According to rev-vdW-DF2//r²SCAN+rVV10, tBuCOOH adsorbed on amorphous SiO2 with 4.1 OH per nm² (undissociated, 0.69 molecules/nm²) (remark: the same calculation in r2SCAN+rVV10 missed its lab check; one small patch, and a learned potential made the glass; the surface is metastable, as it has a lower form) has an E_ads (negative for stable adsorption) of -1.24 eV.
At the r²SCAN+rVV10 level, SF4 adsorbed on amorphous Al2O3 with 7.2 OH per nm² (coverage 0.90 per nm², intact) (remark: not checked against measurements; partly dissociated, with a bond stretched by over 18%; one small patch, and a learned potential made the glass; the surface is metastable, as it has a lower form; at best metastable, as a reacted form is lower in r2SCAN+rVV10) shows an E_ads (negative for stable adsorption) of -0.94 eV.
According to RPA+rSE@PBEsol//r²SCAN+rVV10, H2O on an unpassivated Si(100) wafer surface, p(2×2) with buckled dimers (undissociated, 0.85 molecules/nm²) (remark: the same calculation in CCSD(T)-corrected RPA+rSE missed its lab check) has an E_ads (negative for stable adsorption) of -0.83 eV.